compound; case; functional; remark; result
the Σ33 (225)[1-10] symmetric tilt grain boundary in fcc Ir; -; r²SCAN + Landauer transport; "this method missed its lab check; may not be converged"; "specific resistance 0.592 fΩ m²; mean electron reflection probability 54.5 %; Landauer conductance per area 0.9210 ×10¹⁵ S/m²"
Σ41 (443)[1-10] symmetric tilt grain boundary in CsCl-type RuAl; -; LAK + Landauer transport; the same calculation in r2SCAN missed its lab check on pure metals' clean boundaries; "specific resistance 1.44 fΩ m²; mean electron reflection probability 66.5 %; Landauer conductance per area 0.4633 ×10¹⁵ S/m²"
the Σ51 (117)[1-10] symmetric tilt grain boundary in fcc Au; -; PBEsol + SOC + Landauer transport; the same calculation in r2SCAN missed its lab check; "specific resistance 0.187 fΩ m²; mean electron reflection probability 14.0 %; Landauer conductance per area 0.7525 ×10¹⁵ S/m²"
Σ11 (441)/(-2-25)[1-10] asymmetric tilt grain boundary in bcc Ta; -; PBEsol + Landauer transport; "the same calculation in r2SCAN missed its lab check; may depend on the cell's size"; "specific resistance 0.850 fΩ m²; mean electron reflection probability (incident from the (441) grain) 59.9 %; mean electron reflection probability (incident from the (-2-25) grain) 60.3 %; Landauer conductance per area 0.7066 ×10¹⁵ S/m²"
asymmetric 52.2° grain boundary (5 -11 3)/(-5 -9 7) (Σ31) in L12 Al3Sc; -; PBEsol + Landauer transport; the same calculation in r2SCAN missed its lab check on pure metals' clean boundaries; "specific resistance 1.88 fΩ m²; mean electron reflection probability (incident from the (5 -11 3) grain) 52.1 %; mean electron reflection probability (incident from the (-5 -9 7) grain) 50.8 %; Landauer conductance per area 0.2733 ×10¹⁵ S/m²"
hcp Re (11-21)[1-100] symmetric tilt boundary; -; PBEsol + Landauer transport; the same calculation in r2SCAN missed its lab check; "specific resistance 0.920 fΩ m²; mean electron reflection probability 52.2 %; Landauer conductance per area 0.5674 ×10¹⁵ S/m²"
bcc Mo Σ3[1-10](11 11 -4)/(1 1 16) ATGB; -; r²SCAN + Landauer transport; "this method missed its lab check; may not be converged"; "specific resistance 0.911 fΩ m²; mean electron reflection probability (incident from the (11 11 -4) grain) 51.4 %; mean electron reflection probability (incident from the (1 1 16) grain) 53.5 %; Landauer conductance per area 0.5760 ×10¹⁵ S/m²"
Σ15 (5-12)[11-2] symmetric tilt grain boundary in rock-salt TiN; -; LAK + Landauer transport; the same calculation in r2SCAN missed its lab check on pure metals' clean boundaries; "specific resistance 2.45 fΩ m²; mean electron reflection probability 75.0 %; Landauer conductance per area 0.3061 ×10¹⁵ S/m²"
Σ37 (610)[001] symmetric tilt grain boundary in CsCl-type NiAl; -; PBEsol + Landauer transport; the same calculation in r2SCAN missed its lab check on pure metals' clean boundaries; "specific resistance 0.458 fΩ m²; mean electron reflection probability 31.3 %; Landauer conductance per area 0.6828 ×10¹⁵ S/m²"
Σ7 (21-30)[0001] symmetric tilt grain boundary in hcp Zr; -; PBEsol + Landauer transport; "the same calculation in r2SCAN missed its lab check; a lower structure may exist; may depend on the cell's size"; "specific resistance 2.26 fΩ m²; mean electron reflection probability 53.7 %; Landauer conductance per area 0.2382 ×10¹⁵ S/m²"
Σ33 (225)[1-10] symmetric tilt grain boundary in CsCl-type IrAl; -; r²SCAN + Landauer transport; "this method missed its lab check on pure metals' clean boundaries; may not be converged"; "specific resistance 10.2 fΩ m²; mean electron reflection probability 76.1 %; Landauer conductance per area 0.07437 ×10¹⁵ S/m²"
(413) twin plane boundary in C11b-phase MoSi2; -; LAK + Landauer transport; "the same calculation in r2SCAN missed its lab check on pure metals' clean boundaries; sensitive to the cell, as the crystal has few channels"; "specific resistance 35.5 fΩ m²; mean electron reflection probability 79.6 %; Landauer conductance per area 0.02240 ×10¹⁵ S/m²"
the Σ3 (110)/(114)[1-10] asymmetric tilt grain boundary in bcc W; -; PBEsol + Landauer transport; the same calculation in r2SCAN missed its lab check; "specific resistance 1.49 fΩ m²; mean electron reflection probability (incident from the (110) grain) 56.1 %; mean electron reflection probability (incident from the (114) grain) 59.5 %; Landauer conductance per area 0.3873 ×10¹⁵ S/m²"
the fcc Cu(111) / 12 Cl atoms per nm² / fcc Cu(111) junction; listed from the bottom up, close-packed rows parallel, the two leads aligned; LAK + Landauer transport; "the same calculation in r2SCAN missed its lab check on sharp joins of pure metals; an idealized interface; tunneling, so only an order of magnitude"; "specific resistance 200 fΩ m²; mean electron reflection probability 99.6 %; Landauer conductance per area 0.004973 ×10¹⁵ S/m²"
the (43-72) twin boundary in hcp Ru; -; PBEsol + Landauer transport; the same calculation in r2SCAN missed its lab check; "specific resistance 0.602 fΩ m²; mean electron reflection probability 47.6 %; Landauer conductance per area 0.7905 ×10¹⁵ S/m²"
(111) twin–matrix interface in NiSi (structure type MnP); -; LAK + Landauer transport; the same calculation in r2SCAN missed its lab check on pure metals' clean boundaries; "specific resistance 1.62 fΩ m²; mean electron reflection probability 49.6 %; Landauer conductance per area 0.3057 ×10¹⁵ S/m²"
N-terminated rock-salt TaN(111) / bcc W(110) junction; listed bottom to top, common cell with 5:6 surface unit cells, peak strain 1%, successive crystals' close-packed directions rotated 19°; LAK + Landauer transport; "the same calculation in r2SCAN missed its lab check on sharp joins of pure metals; an idealized interface"; "specific resistance 2.33 fΩ m²; mean electron reflection probability (incident from the lower TaN) 82.1 %; mean electron reflection probability (incident from the upper W) 58.1 %; Landauer conductance per area 0.3001 ×10¹⁵ S/m²"
the asymmetric 56° grain boundary (5 -1 2)/(2 -1 -1) in FeB-type TiSi; -; PBEsol + Landauer transport; "the same calculation in r2SCAN missed its lab check on pure metals' clean boundaries; a lower structure may exist"; "specific resistance 5.67 fΩ m²; mean electron reflection probability 58.7 %; Landauer conductance per area 0.1036 ×10¹⁵ S/m²"
asymmetric 21.8° grain boundary (1 -5 3)/(1 -17 5) (Σ21) in fcc Rh; -; r²SCAN + Landauer transport; this method missed its lab check; "specific resistance 0.338 fΩ m²; mean electron reflection probability (incident from the (1 -5 3) grain) 44.0 %; mean electron reflection probability (incident from the (1 -17 5) grain) 44.6 %; Landauer conductance per area 1.310 ×10¹⁵ S/m²"
interface between NaCl-type TaC(001) and fcc Ir(111); listed bottom to top, common cell with 10:15 surface unit cells, peak strain 1.9%, successive crystals' close-packed directions rotated 4°; LAK + Landauer transport; "the same calculation in r2SCAN missed its lab check on sharp joins of pure metals; an idealized interface"; "specific resistance 1.67 fΩ m²; mean electron reflection probability (incident from the lower TaC) 57.4 %; mean electron reflection probability (incident from the upper Ir) 78.0 %; Landauer conductance per area 0.4052 ×10¹⁵ S/m²"
rock-salt TaC(001) / bcc W(110) junction; listed bottom to top, common cell with 5:7 surface unit cells, peak strain 0.3%, successive crystals' close-packed directions rotated 9°; PBEsol + Landauer transport; "the same calculation in r2SCAN missed its lab check on sharp joins of pure metals; an idealized interface"; "specific resistance 1.97 fΩ m²; mean electron reflection probability (incident from the lower TaC) 64.7 %; mean electron reflection probability (incident from the upper W) 63.5 %; Landauer conductance per area 0.3253 ×10¹⁵ S/m²"
Si-terminated fluorite CoSi2(111) / C11b WSi2(110) junction; bottom-to-top order, commensurate at 4:3 surface unit cells, ≤2.3% strain, close-packed directions aligned; PBEsol + SOC + Landauer transport; "the same calculation in r2SCAN missed its lab check on sharp joins of pure metals; an idealized interface; sensitive to the cell, as the crystal has few channels"; "specific resistance 11.8 fΩ m²; mean electron reflection probability (incident from the lower CoSi2) 92.4 %; mean electron reflection probability (incident from the upper WSi2) 54.1 %; Landauer conductance per area 0.06211 ×10¹⁵ S/m²"
Σ13 (510)[001] symmetric tilt grain boundary in CsCl-type RhAl; -; PBEsol + Landauer transport; the same calculation in r2SCAN missed its lab check on pure metals' clean boundaries; "specific resistance 2.79 fΩ m²; mean electron reflection probability 56.9 %; Landauer conductance per area 0.2040 ×10¹⁵ S/m²"